Simulation summary

compound	space group	case	functional	remark	result
BiAsOS2	Ima2	-	PBEsol	without LO-TO splitting	highest Γ-point phonon frequency 428 cm^-1
Br1 Fe1 Na1 O6	P312, No. 149	-	r2SCAN	-	computed band gap 0.49 eV
Hf1 Ir2 Sc1	Cmmm, No. 65	-	r2SCAN	-	formation energy from the elements -1.07 eV/atom
Ru3 Ti5	P4/mmm, No. 123	-	HSE06	without LO-TO splitting	highest Γ-point phonon frequency 362 cm^-1
P2 Sc3 Se1	Immm, No. 71	-	AM05	-	mean atomic volume 18.7 Å³ per atom
Au1 Br1 Cs2	R3̄m, No. 166	-	r2SCAN	-	conduction-band effective mass 0.44 m₀
Sn2GeSi	Pmm2	+1.5% biaxial strain in the (001) plane	LDA	-	mean atomic volume 26.9 Å³ per atom
Fe1 Nb2 Pt1 Sn2	I4̄2d, No. 122	(100) biaxial strain, ε = -3%	r2SCAN	-	min. optical phonon freq. at Γ (imag. as negative) 101.5 cm^-1